Q: What does r²SCAN+D3(BJ) give for S$_{2}$As$_{2}$O$_{9}$ [P2$_{1}$/c] (at p = 0.5 GPa)?
A: The longest O bond length in the first coordination shell is 1.759 Å and the volumetric strain is -2.527 %.

Task: estimate the HSE06+D3(BJ) result for Sn4S5Te3 [P3m1] (+1% uniaxial strain along [1-100]).
Answer: theoretical band-gap energy 0.00 eV